Computed values

Compound, Theory, Remark, Result
amorphous Zn59Sn41 oxide, r2SCAN meta-GGA, a learned potential made the glass, zero-frequency dielectric constant 14.6
"amorphous As-S-Ge (30 at.% S and 24 at.% Ge, balance As)", r2SCAN with HSE06's shift, "a learned potential made the glass; this method failed a lab check: Tauc gap, between like materials", computed Tauc optical gap 1.22 eV
amorphous Si27.3Y14.7O20.3N37.7, r2SCAN+rVV10, a learned potential made the glass, density 3.861 g/cm3; elastic modulus 149 GPa; cation coordination number (mean) 4.84; mean bond distance 2.033 Å; formation energy -2.03 eV/atom
"amorphous Te-Sb-Ge (36 at.% Sb and 19 at.% Ge, balance Te)", r2SCAN with HSE06's shift, a learned potential made the glass, optical constant n at 1550 nm 5.152
amorphous lanthanum silicon oxide (La0.5Si0.5O1.75), a learned potential, -, density 4.556 g/cm3; atomic density 67.67 atoms/nm³; mean coordination number (CN) of cations 5.693
amorphous Si27Al10.5O48.1N14.4, r2SCAN+rVV10, a learned potential made the glass, density 2.644 g/cm3; elastic modulus 119 GPa; cation coordination number (mean) 4.07; mean bond distance 1.702 Å; formation energy -2.50 eV/atom
amorphous Al69Ge20Zr11 oxide, r2SCAN with HSE06's shift, a learned potential made the glass, computed Tauc optical gap 5.49 eV; optical constant n at 633 nm 1.771
"amorphous Se-Si (23 at.% Si, balance Se)", r2SCAN+rVV10, a learned potential made the glass, density 3.573 g/cm3; elastic modulus 11.1 GPa; average coordination number 2.46; mean bond distance 2.306 Å; formation energy -0.253 eV/atom
amorphous Zn35Si33B32 oxide, r2SCAN+rVV10, a learned potential made the glass, density 3.094 g/cm3; elastic modulus 52.1 GPa; cation coordination number (mean) 3.74; mean bond distance 1.692 Å; formation energy -2.41 eV/atom
amorphous yttrium hafnium oxide (Y0.64Hf0.36O1.68), r2SCAN+rVV10, a learned potential made the glass, density 6.714 g/cm3; elastic modulus 121 GPa; cation coordination number (mean) 6.29; mean bond distance 2.222 Å; formation energy -3.81 eV/atom
"amorphous Fe-B-Nb (26 at.% B and 19 at.% Nb, balance Fe)", r2SCAN meta-GGA, a learned potential made the glass, density 7.532 g/cm3; average coordination number 12.0; mean bond distance 2.525 Å; formation energy -0.0364 eV/atom
amorphous hafnium aluminum zirconium oxide (Hf0.71Al0.21Zr0.08O1.895), r2SCAN with HSE06's shift, a learned potential made the glass, computed Tauc optical gap 5.39 eV; optical constant n at 633 nm 2.031
amorphous Hf40Al35Zr25 oxynitride with 47% N, r2SCAN meta-GGA, a learned potential made the glass, zero-frequency dielectric constant 19.9
amorphous Ge2S3, r2SCAN with HSE06's shift, a learned potential made the glass, optical constant n at 1550 nm 2.443
"amorphous Se-As-Te (23 at.% As and 7 at.% Te, balance Se)", r2SCAN with HSE06's shift, "a learned potential made the glass; this method failed a lab check: Tauc gap, between like materials", computed Tauc optical gap 1.24 eV
amorphous hafnium silicon tungsten oxide (Hf0.57Si0.23W0.2O2.2), r2SCAN+rVV10, a learned potential made the glass, density 6.608 g/cm3; elastic modulus 74.6 GPa; cation coordination number (mean) 5.40; mean bond distance 1.965 Å; formation energy -3.15 eV/atom
amorphous Si22B15.9O51N11.2, r2SCAN with HSE06's shift, a learned potential made the glass, computed Tauc optical gap 5.67 eV; optical constant n at 633 nm 1.558
amorphous Si-Sc-O (cation ratio Si:Sc = 79:21), HSE06 hybrid DFT, a learned potential made the glass, computed gap with tail states 5.67 eV
"amorphous Te-Ge-In (24 at.% Ge and 19 at.% In, balance Te)", r2SCAN+rVV10, a learned potential made the glass, density 5.684 g/cm3; elastic modulus 28.5 GPa; average coordination number 3.13; mean bond distance 2.804 Å; formation energy -0.123 eV/atom
amorphous Si67B33 oxynitride with 38% N, r2SCAN+rVV10, a learned potential made the glass, density 2.458 g/cm3; elastic modulus 117 GPa; cation coordination number (mean) 3.66; mean bond distance 1.604 Å; formation energy -2.04 eV/atom
amorphous silicon lanthanum oxide (Si0.63La0.37O1.815), r2SCAN meta-GGA, a learned potential made the glass, formation energy -3.225 eV/atom
"amorphous Fe-Co-B-W (19 at.% Co, 15 at.% B and 10 at.% W, balance Fe)", r2SCAN meta-GGA, a learned potential made the glass, density 9.290 g/cm3; average coordination number 12.3; mean bond distance 2.513 Å; formation energy 0.109 eV/atom
amorphous Hf-Al-O (cation ratio Hf:Al = 91:9), r2SCAN meta-GGA, a learned potential made the glass, zero-frequency dielectric constant 17.9
amorphous tin silicon zinc oxide (Sn0.63Si0.27Zn0.1O1.9), r2SCAN meta-GGA, a learned potential made the glass, zero-frequency dielectric constant 11.6